Computed values

At the r2SCAN + SOC level, Sr4SbAsO (I4mm) shows a undoped Seebeck coefficient (a, 900 K) of -272 μV/K and a undoped Seebeck coefficient (c, 900 K) of -657 μV/K.
At the HSE06 + SOC level, Ag5PTe2S4 (Amm2) shows a undoped carriers of each sign (300 K) of 2e+18 per cm³, a undoped carriers of each sign (600 K) of 2.3e+19 per cm³ and a undoped carriers of each sign (900 K) of 6.6e+19 per cm³.
At the DFT-r2SCAN level, SrCu3Ru4O12 (Im-3) shows a vibrational free energy (50 K) of 65 meV/atom, a vibrational free energy (100 K) of 64 meV/atom, a vibrational free energy (200 K) of 57 meV/atom, a vibrational free energy (298 K) of 42 meV/atom, a vibrational free energy (600 K) of -40 meV/atom and a vibrational free energy (1000 K) of -205 meV/atom.
At the DFT-r2SCAN level, Nd2WO6 (neodymium oxytungstate) (P2_12_12_1) shows a static dielectric constant of 18.1.
At the r2SCAN and HSE06 level, TlV5S8 (Cm) (remark: signs depend on the cell's orientation) shows a piezoelectric stress coefficient (e31) of 0.11 C/m², a piezoelectric stress coefficient (e32) of 0.02 C/m², a piezoelectric stress coefficient (e33) of -0.10 C/m² and a piezoelectric stress coefficient (e35) of -0.13 C/m².
At the HSE06 + SOC level, Ba3Ag2Te4 (C2/m) shows a undoped conductivity over relaxation time (900 K) of 7.7e-05 ×10¹⁸ per Ω m s.
According to HSE06 + SOC, Zn2Sn2SbP3 (C2) has a undoped Seebeck coefficient (best conducting, 600 K) of -160 μV/K, a undoped Seebeck coefficient (best conducting, 900 K) of -106 μV/K, a undoped Seebeck coefficient (second, 600 K) of -443 μV/K, a undoped Seebeck coefficient (second, 900 K) of -264 μV/K, a undoped Seebeck coefficient (third, 600 K) of -689 μV/K and a undoped Seebeck coefficient (third, 900 K) of -403 μV/K.
At the r2SCAN+rVV10 level, Zn4MnTe5 (I-4) shows a mean on site force constant (Zn) of 86 N/m, a mean on site force constant (Mn) of 96 N/m and a mean on site force constant (Te) of 121 N/m.
According to r2SCAN+U, CoGa2TiO6 (R3) (temp. 600 K) has a frequency below which heat is carried in 100 nm grains (50%) of 90 cm-1 and a frequency below which heat is carried in 100 nm grains (90%) of 228 cm-1.
According to r2SCAN+rVV10 and r2SCAN, BaGaSb (P3m1) (remark: signs depend on the cell's orientation) has a piezoelectric strain coefficient (d15) of 4.1 pC/N, a piezoelectric strain coefficient (d22) of -14.7 pC/N, a piezoelectric strain coefficient (d31) of -5.8 pC/N and a piezoelectric strain coefficient (d33) of 3.1 pC/N.
According to DFT-r2SCAN, BaSc2S4 (Cmcm) has an isochoric specific heat at 298 K of 0.451 J/(g K).
According to DFT-r2SCAN, Y3VO7 (C222_1) has an energy above hull of 71 meV/atom, a cohesive energy of 6.84 eV/atom and a density of 5.12 g/cm³.